Simulation summary

compound  space group  system  theory  remark  surface energy per unit area [J m⁻²]
hexagonal Ni2ZrGe  #194  (11-20) surface  DFT (r2SCAN)  -  2.1
orthorhombic Ca3GaAs3  #62  (100) surface  r2SCAN+rVV10  may be polar  1.1
monoclinic SrYScTe4  #10  (011) surface  DFT (r2SCAN)  -  0.4
monoclinic La4AgTe3  #13  (10-1) surface  DFT (r2SCAN)  -  0.5
ErAsTe  Pnma  (101) surface  r2SCAN+rVV10  -  0.9
monoclinic Cu2GaTe3  #9  (11-2) surface  r2SCAN+rVV10  -  0.6
Ca16HfGe15N32  I-4  (121) surface  DFT (r2SCAN)  may be polar  1.7
MoSi2-type Hf2Cu  I4/mmm  (116) surface  DFT (r2SCAN)  -  2.2
Cu2ZnSiTeS3  P1  (010) surface  r2SCAN+rVV10  -  0.6
tetragonal Th2In  #140  (321) surface  r2SCAN+rVV10  -  1.4
monoclinic Zr9O2N4  #12  (10-3) surface  DFT (r2SCAN)  -  1.6
triclinic BiSb7F40  #2  (1-11) surface  r2SCAN+rVV10  -  0.1
Pd5Sn2  Pnma  (101) surface  DFT (r2SCAN)  -  1.3
monoclinic SrCa3Ni4(SO4)8  #5  (001) surface  DFT (PBEsol)  -  0.5
tetragonal Hf2Pd2In  #127  (111) surface  DFT (r2SCAN)  -  1.7
tetragonal W2B  #140  (211) surface  DFT (r2SCAN)  -  3.3
triclinic Sc2Si2O7  #2  (10-2) surface  DFT (r2SCAN)  -  1.0
rhombohedral PbZn15Ge16O48  #146  (0001) surface  DFT (r2SCAN)  -  0.3
chalcopyrite CuInSe2  I-42d  (110) surface  DFT (r2SCAN)  -  0.4
tetragonal HfAl2Ge  #139  (110) surface  r2SCAN+rVV10  -  1.5
orthorhombic La3Co2Al3  #63  (113) surface  DFT (r2SCAN)  -  1.1
hexagonal Ac4Pt3Te  #194  (10-11) surface  DFT (r2SCAN)  -  0.9
cubic Cd2Ta2O7  #227  (111) surface  DFT (r2SCAN)  may be polar  2.0
chalcopyrite AgGaSe2  I-42d  (110) surface  r2SCAN+rVV10  -  0.5